{"compound": "GeSi4", "space_group": "I41/amd", "system": "(101) surface, 11.5 Å film, hydrogen-capped", "experimental value": "Si0.8Ge0.2 (alloy, amorphous): optical gap = 1.62 eV (film, hydrogenated (a-Si1-xGex:H), glow discharge)", "method": "PBEsol", "computed band gap [eV]": 0.83}
{"compound": "HfSn4S9Se", "space_group": "Cm", "method": "r2SCAN+D3(BJ)", "mean spacing of the layers [Å]": 5.991}
{"compound": "ordered ZrSe0.5Te0.25S1.25", "space_group": "Cm", "method": "LAK", "remark": "doubtful: it includes the strain energy of another functional's geometry", "energy of formation [eV/atom]": -1.61}
{"compound": "Be3ZnTe3S", "space_group": "R3m", "method": "HSE06", "energy of mixing from Be3ZnTe4 and Be3ZnS4 in the P-43m structure [meV/atom]": 63.13}
{"compound": "Fe2CoNi", "space_group": "R3m", "system": "(11-20) surface, 7.4 Å film", "method": "r2SCAN", "remark": "doubtful: the cells may differ in a second way, such as a distortion that only some of them made, so their differences needn't come from the stated change", "surface energy [J/m2]": 2.31}
{"compound": "Ge2Si", "space_group": "C2", "system": "(100) surface, 8.3 Å film, hydrogen-capped", "method": "SG4", "remark": "doubtful: it includes the strain energy of another functional's geometry", "surface energy relative to the bulk and H2 molecules [J/m²]": 0.579}
{"compound": "Sr2HfTe4", "space_group": "Pbam", "system": "neutral Te monovacancy (5-fold site), 28-site supercell", "method": "PBEsol", "remark": "doubtful: the moment doesn't fit the electron count, so bands are partly filled on this k-mesh", "net spin moment of the cell [μB]": 0.779, "largest spin moment on one atom [μB]": 0.041}
{"compound": "6H-BaFeO3", "space_group": "P63/mmc", "method": "r2SCAN", "energy of formation [eV/atom]": -2.24}
{"compound": "Ta2Nb5", "space_group": "C2/m", "system": "Sn-on-Nb substitution (next to 9 Nb and 5 Ta), 1 in every 20 substituted", "method": "MS-B86bl", "density of states within about 0.4 eV of the Fermi level [states/eV per atom]": 1.195}
{"compound": "MoNiGe", "space_group": "Pnma", "method": "r2SCAN", "density [g/cm³]": 9.378, "mean distance to the nearest neighbour [Å]": 2.418, "lattice constant a [Å]": 6.171, "lattice constant b [Å]": 3.640, "lattice constant c [Å]": 7.165, "mean distance from Ni to its 4 nearest neighbours [Å]": 2.324}
{"compound": "ilmenite cobalt titanium trioxide", "system": "(0001) facet, thickness t = 4.6 Å", "method": "PBEsol", "density of states within about 0.2 eV of the Fermi level [states/eV per atom]": 0.445, "spin polarisation near the Fermi level [%]": -100, "largest spin moment on one atom [μB]": 2.401}
{"compound": "Rh7Sn", "space_group": "Fm-3m", "system": "Pb-on-Sn substitution, 1 in every 4 substituted", "method": "WC", "density of states within about 0.4 eV of the Fermi level [states/eV per atom]": 1.149}
{"compound": "zinc metasilicate", "space_group": "Pnma", "system": "(001) facet, thickness t = 9.6 Å", "method": "PBEsol", "electron affinity [eV]": 4.24}
{"compound": "HfTa2MoC3", "space_group": "R3m", "system": "(11-20) facet, thickness t = 7.8 Å", "method": "r2SCAN+SOC", "work function [eV]": 3.87}
{"compound": "CaPdCuGa2", "space_group": "I-4m2", "system": "(100) facet, thickness t = 8.5 Å", "method": "r2SCAN", "remark": "doubtful", "density of states within about 0.2 eV of the Fermi level [states/eV per atom]": 0.433}
{"compound": "Cs2Sn2O3", "space_group": "R-3m", "system": "neutral O monovacancy, 28-site supercell", "method": "r2SCAN", "mean outward shift of the defect site's first shell of neighbours [Å]": -0.139, "largest shift of a host atom [Å]": 0.140}
{"compound": "L12 TiCo3", "system": "Ta-on-Ti substitution, 1 in every 8 substituted", "method": "OFR2", "remark": "doubtful: it includes the strain energy of another functional's geometry", "substitution energy [eV]": 0.19}
{"compound": "Sm3SbO3", "space_group": "C2/m", "method": "PBEsol", "shortest distance between two atoms [Å]": 2.231}
{"compound": "Rb2CrH5", "space_group": "P4/mmm", "system": "neutral Cr monovacancy, 32-atom supercell, referenced to the pure elements", "method": "PBEsol", "remark": "not the ground state", "defect formation energy [eV]": 0.40}
{"compound": "HfTi4NbN6", "space_group": "P3m1", "system": "Bi-on-Ti substitution (site 1 of 4), 1 in every 16 substituted", "method": "PBEsol", "lattice constant a [Å]": 3.062, "lattice constant c [Å]": 15.00, "mean distance from the doped site to its 6 nearest neighbours [Å]": 2.303, "change in volume per atom [%]": 2.987}
{"compound": "NbRu5Si4", "space_group": "P4/mmm", "system": "(110) facet, thickness t = 4.1 Å", "method": "HSE06", "work function [eV]": 4.59}
{"compound": "Ge3Si", "space_group": "R3m", "system": "neutral Ge vacancy (site 3 of 6), 72-atom cell, Ge-rich", "method": "PBEsol", "remark": "doubtful", "defect formation energy [eV]": 2.43}
{"compound": "A15 triniobium germanide", "space_group": "Pm-3n", "system": "Sc-on-Nb substitution, Sc doping level: 16.7%", "method": "SCAN", "density of states within about 0.4 eV of the Fermi level [states/eV per atom]": 1.088}
{"compound": "La6PtSe5", "space_group": "C2/m", "system": "(010) facet, thickness t = 6.4 Å", "method": "PET-OMat-S (machine-learned potential)", "surface energy [J/m2]": 0.74}
{"compound": "EuCd2Sb2", "space_group": "P-3m1", "system": "(0001) facet, thickness t = 22.3 Å", "method": "HSE06", "ionization energy [eV]": 4.11}
{"compound": "orthorhombic magnesium germanium nitride", "system": "Se-on-Mg substitution, 1 in every 8 substituted", "method": "HSE06", "remark": "doubtful: a label or description may not fit the structure that was computed", "mean distance from the doped site to its 4 nearest neighbours [Å]": 2.303}
{"compound": "In6GaBi2", "space_group": "C2/m", "system": "(100) facet, thickness t = 9.2 Å", "method": "r2SCAN+D4+SOC", "work function [eV]": 4.04}
{"compound": "ZrCuGa", "space_group": "P-6m2", "method": "r2SCAN+SOC", "density of states within about 0.4 eV of the Fermi level [states/eV per atom]": 0.397}
{"compound": "VWRu", "space_group": "P4/nmm", "method": "optB88-vdW", "density of states within about 0.2 eV of the Fermi level [states/eV per atom]": 0.725}
{"compound": "RbSrSb", "space_group": "P4/nmm", "method": "HSE06", "computed widest gap near the Fermi level [eV]": 1.821, "computed gap between filled and empty levels [eV]": 1.821}
{"compound": "CaPtZn3", "space_group": "Cmcm", "system": "(110) facet, thickness t = 15.4 Å", "method": "SOGGA", "work function [eV]": 3.94}
{"compound": "HfZrVS6", "space_group": "R3", "system": "neutral vanadium-on-Hf antisite, 36-atom supercell, referenced to the pure elements", "method": "SevenNet-l3i5 (machine-learned potential)", "remark": "doubtful: it includes the strain energy of another functional's geometry", "defect formation energy [eV]": 2.42}